Computed values

According to PBE, Li2PbTiSe4 in Pmm2 has an average DOS within approximately ±0.2 eV of the Fermi level of 0.249 states/eV per atom.
According to CHGNet 0.3.0+D3(BJ) (machine-learned potential), GaInP2 in R3m ((0001) in-plane biaxial strain of +2%) has a cell volume per atom of 22.6 Å³ per atom.
According to r2SCAN, TiWO5 in I4mm has a cell volume per atom of 17.4 Å³ per atom.
At the PBEsol level, Hg5SSe4 in R3m (under uniaxial strain of -2% in the [0001] direction) shows a unit-cell edge length a of 4.336 Å, a c-axis length of 51.76 Å, a density of 7.987 g/cm^3, an average nearest-neighbor distance of 2.620 Å, a minimum distance from Se to its nearest neighbors of 2.644 Å and a d_max from Se to its first coordination shell of 2.659 Å.